Computed values

* bcc Sn (space group Im-3m), at 4.5 GPa: DFT (PBEsol) density of states within about 0.2 eV of the Fermi energy 0.533 states/eV per atom, avg. Fermi velocity vF 15.83 10⁵ m/s